LaTh2C2 [P-3m1] / r2SCAN+rVV10 / largest atomic magnetic moment 0.07 μ_B / magnetic polarization J 0.08 T / magnitude of the spin polarization at the Fermi level 19 % / energy of the lowest non-ferromagnetic order relative to the ferromagnetic state 9 meV per magnetic atom
Rb3AuPb4 [Pmmn] / r2SCAN+rVV10 / modulus of rigidity (G) 8 GPa / modulus of elasticity 20 GPa
FeZrOF5 [Pmc21] / GGA-PBE / average volume per atom 14 Å^3/atom
CoBe3 [Fm-3m], double counting: fixed, kelvin: 600 / PBEsol+DMFT at 600 K with a fixed double counting, paramagnetic / DMFT spectral gap in the paramagnetic state 0.0 eV / m*/m_band (DMFT) 1.3 / DMFT Sommerfeld coefficient per mole of formula units 5.3 mJ/(mol K²) / maximum persistent local magnetic moment along one axis in the paramagnetic state (DMFT) 0.1 μ_B / largest instantaneous local magnetic moment along one axis from DMFT 1.22 μ_B
Rb2CaCdBr6 [Fm-3m] / DD-RSH-CAM with spin-orbit coupling / calculated energy band gap 6.0 eV
Rb2CuFeCl6 [I4/mmm] / r2SCANh / E_form -1.6 eV atom⁻¹
CuI [Pmm2] / vdW-DF-cx / D_calc 6.07 g cm⁻³ / decomposition energy (negative if stable) 115 meV/atom; vs measured: CuI (F-43m): density 5.63 g/cm³ (298 K)
vacancy-ordered double perovskite caesium titanium bromide / r2SCAN+rVV10 / E_form -1.8 eV atom⁻¹; vs measured: formation enthalpy -1553 kJ/mol
Ba2SbI [Fm-3m] / r²SCAN / D_calc 5.55 g cm⁻³ / decomposition energy (negative if stable) 112 meV/atom / atomisation energy per atom 3.54 eV atom⁻¹
cadmium pyrosulfate (CdS2O7) [C2/c] / r²SCAN / average volume per atom 15 Å^3/atom
RbZr2F9 [P321] / GGA-PBE / D_calc 2.80 g cm⁻³ / atomisation energy per atom 5.57 eV atom⁻¹
CdSb [P21/c] / r²SCAN / net magnetization 0.0 μB/atom
HfMo3Mn3 [P-6m2] / r2SCAN+rVV10 / E_form 0.0 eV atom⁻¹
Sc2Al [P63/mmc] / r²SCAN / net magnetization 0.3 μB/atom
SrCaSn [F-43m] / r²SCAN / net magnetization 0.0 μB/atom
CsAgCdP4 [I-4m2] / HSEsol / calculated energy band gap 0.0 eV